DFT results

Compound  Symmetry  Case  Theory  Specific surface energy [J/m²]
rhombohedral SnGeSe2  R3m  (11-20) surface, slab thickness = 4.1 Å  SevenNet-l3i5 (machine-learned potential)  0.13